Simulation summary

| crystal | space group | functional | Ni orbital moment for magnetization along the c axis [Bohr magnetons] | orbital magnetic moment of nickel with spins along the a axis [Bohr magnetons] |
|---|---|---|---|---|
| rhombohedral PtNi2La | No. 166 | r2SCAN+SOC | 0.019 | 0.012 |